DFT results

r²SCAN gives K3DyOs2O9 (P-3m1) a K 3p electron count per atom (filled states) of 5.9, a DOS-weighted average of E − EF over occupied K 3p states of -12.90 eV, a Dy 5d electron count per atom (filled states) of 1.3, a DOS-weighted average of E − EF over occupied Dy 5d states of -3.95 eV, an Os 5d electron count per atom (filled states) of 5.1 and a DOS-weighted average of E − EF over occupied Os 5d states of -5.50 eV.